First-principles data

rev-vdW-DF2 gives an ordered monolayer of the thiol C6H6S (R-SH → RS* + H*, R = phenyl, H* on a surface anion) on bare α-Al2O3(0001) (3.41 molecules per nm², 2 per cell) (remark: this kind of calculation missed its lab check; such changes were mostly too negative) a surface-dipole contribution to the work function change on coating (vacuum-level step, no band bending) of -0.01 eV.
RPBE at r²SCAN's lattice predicts that the hydrogen-tin pair (Hᵢ–Sn_Zn) in wurtzite zinc oxide [P6₃mc] (q = +1, point group Cs) has a H–O bond length at the defect of 0.982 Å and a d(H···O) from the defect H to the closest acceptor it faces of 2.094 Å.